We ran DFT (r2SCAN) on delta′-NbN in P63/mmc and found that its mean Bader basin volume (Nb) is 11.4 Å³ and its mean Bader basin volume (N) is 9.9 Å³.